DFT results

AgIn(Te₁₋ₓSeₓ)₂ (x = 0.25) [I4̄2d], randomly mixed alloy by r²SCAN+rVV10 -> V/N 32 A^3/atom